Simulation summary

| crystal | space group | system | method | result | experimental value |
|---|---|---|---|---|---|
| B2NP | - | (11-20) film, about 7 Å thick (on the ordered crystal's own axes), with As for the outermost P | GGA-PBEsol | electron affinity 4.64 eV | - |
| hexagonal Mo₃CrN₄ | P-6m2 | Mn_Mo defect (site 2 of 2), 1-in-12 replacement | GGA-PBE | lattice constant a 2.812 Å; lattice constant c 11.14 Å; mean distance from the doped site to its 6 nearest neighbours 2.188 Å | - |
| monoclinic potassium fluorohafnate | C2/c | - | GGA-PBEsol | volume 14.2 Å³ per atom | - |
| monoclinic Ta₃NbN₄O₄ | Cm | - | MACE-MPA-0 (machine-learned potential) | shear modulus (Hill average) 63.97 GPa; Young's modulus (Hill average) 173.3 GPa; highest zone-centre vibration of the computed cell 904.0 cm⁻¹; energy of mixing from TaNO and NbNO in the C2/m structure -3.815 meV/atom; Poisson's ratio (Hill average) 0.355; longitudinal speed of sound in a polycrystal 6.153 km/s | - |
| monoclinic ordered Ge₀.₅Si₂.₅N₄ | Pm | neutral Geᵢ defect, supercell size: 28 atoms | HSE06@PBE | calculated widest gap near the Fermi level 3.036 eV; calculated gap between filled and empty levels 1.057 eV | - |
| rhombohedral In₃Al₂NAs₄ (010) | R3m | 8.1 Å thick film | PET-OMAD-S (machine-learned potential) | surface energy 0.50 J/m² | - |
| β-MoSi2 | P6222 | (0001) surface, 8.8 Å film | rev-vdW-DF2 | work function 4.46 eV | MoSi2 (I4/mmm): work function 4.73 eV |
| orthorhombic Na₂Se₂S | Cmc2₁ | - | r²SCAN | mean distance from Se to its nearest neighbour 2.252 Å | - |